Simulation summary

With r2SCAN with HSE06 band edges, we obtain for Cl at the O position (ClO) in triclinic CaGe2O5 (Wyckoff position 2i (0.38, 0.23, 0.07)) a unpaired electrons (charge +1) of 0.00, a unpaired electrons (charge 0) of 1 and a unpaired electrons (charge -1) of 0.00. With r2SCAN with HSE06 band edges, we obtain for Cl on O's site in ZrOS (P213) a unpaired electrons (charge +1) of 0.00 and a unpaired electrons (charge 0) of 1.